DFT results

Calculations on tetragonal YFe$_4$B$_4$ [P4$_2$/n] with DFT (PBE) yield a calculated band gap of 0.00 eV.

Calculations on hexagonal NaLiTe [P-62m] with HSEsol yield a calculated band gap of 3.08 eV.

With r2SCAN+U, we obtain for orthorhombic MnCr$_2$WO$_8$ [Immm] a calculated band gap of 0.35 eV.

Calculations on Na2PbSnO4 [P2/c] with HSE06 hybrid DFT yield a calculated band gap of 2.89 eV.

Calculations on orthorhombic PbHfF$_6$ [Cmme] with HSE06 hybrid DFT yield a calculated band gap of 6.71 eV.

Calculations on triclinic Ca$_5$Mn$_2$O$_4$(OH)$_8$ [P-1] with r2SCAN+U+rVV10 yield a calculated band gap of 2.58 eV.

With HSE06 hybrid DFT, we obtain for rhombohedral TlLaTe$_2$ [R-3m] a calculated band gap of 1.47 eV.

With HSE06 hybrid DFT, we obtain for triclinic Na$_3$Lu$_3$Te$_2$O$_{12}$ [P1] a calculated band gap of 5.15 eV.